Calculations on MoCl5 adsorbed on a full inhibitor layer of p-toluidine (bound by toluidine → C7H8N* + ½ H2; 2.0 per nm²), less one molecule per cell, on bare W(110) slab (1.48 nm² cell) with r2SCAN+rVV10 (remark: not checked against measurements) yield a molecular adsorption energy (negative if bound) of -7.66 eV. With optB88-vdW//r2SCAN+rVV10, we obtain for p-toluidine adsorbed on model SiOCH: methylated a-SiO2, 2.8 Si-CH3 nm⁻², 1.4 OH nm⁻² (1.45 nm² cell) (remark: not checked against measurements; one patch of a glass that a learned potential made; the slab may have a lower form) a molecular adsorption energy (negative if bound) of -1.27 eV. With r2SCAN+rVV10, we obtain for HfCl4 adsorbed on a full inhibitor layer of N,N-dimethylaniline (bound by PhNMe2 → C8H10N* + ½ H2; 1.9 per nm²), less one molecule per cell, on bare Ru(0001) slab (1.57 nm² cell) (remark: not checked against measurements) a molecular adsorption energy (negative if bound) of -3.31 eV. With optB88-vdW//r2SCAN+rVV10, we obtain for RuO4 adsorbed on a full inhibitor layer of octylphosphonic acid (bound by OctPO3H2 + NH2* → PC8H18O3* + NH3; 4.3 per nm²) on amorphous Si3N4 surface with 4.3 NH2 nm⁻² and 4.3 NH nm⁻² (1.16 nm² cell) (remark: not checked against measurements; one patch of a glass that a learned potential made; the slab has a lower form) a molecular adsorption energy (negative if bound) of -0.48 eV.